Calculated properties

crystal & case & method & remark & common logarithm of the barrier-crossing frequency per free site, in s⁻¹, from the gas at 1 Torr and 400 °C & common logarithm of the barrier-crossing frequency per free site, in s⁻¹, from the gas at 1 Torr and 600 °C & common logarithm of the barrier-crossing frequency per free site, in s⁻¹, from the gas at 1 Torr and 800 °C & common logarithm of the barrier-crossing frequency per free site, in s⁻¹, from the gas at 1 Torr and 1000 °C & base-10 logarithm of the rate constant (s⁻¹) at 400 °C, with the adsorbed state as the initial state & base-10 logarithm of the rate constant (s⁻¹) at 600 °C, with the adsorbed state as the initial state \\
\hline
Si(001)-(2×1) with all other surface sites capped by H & reaction SiH3Cl(g) → SiH2Cl* + H* (dissociative adsorption) at the two atoms of one dimer (bare Ge and bare Ge), 2.36 nm² surface cell & transition-state theory on r²SCAN+rVV10 & this method missed its lab check on barriers & 1.8 & 1.9 & 2.0 & 2.1 & 9.8 & 10.4 \\